First-principles data

Compound, Space group, Functional, V/N [Å3/atom]
cubic LaHoZn2, "Fm-3m, #225", DFT (r2SCAN), 24.3
Th2PdC2, I4/mmm, DFT (r2SCAN), 18.4